formula  case  theory  remark  log10 uptake rate on Mo(110) minus log10 uptake rate on Si2N2O at 250 °C  log10 uptake rate on Mo(110) minus log10 uptake rate on Si2N2O at 400 °C  log10 uptake rate on Mo(110) minus log10 uptake rate on Si2N2O at 550 °C
bare Mo(110) versus amorphous Si2N2O with 1.7 NH2, 3.4 OH and 3.4 NH per nm²  initial uptake of MoO2Cl2 after the inhibitor (dimethylamino)trimethylsilane (100 Pa; a full layer wherever it stays), partial pressure of the precursor: 10 Pa  transition-state theory on optB88-vdW//r²SCAN+rVV10 (no better than guessing on published processes)  r2SCAN+rVV10 missed its lab check on sticking probabilities; first steps on ideal surfaces, not a film's selectivity; one patch of a glass that a learned potential made; the slab has a lower form; this approach missed its lab check on selectivity; uptake on Mo(110) may be too high  14.3  12.3  11.0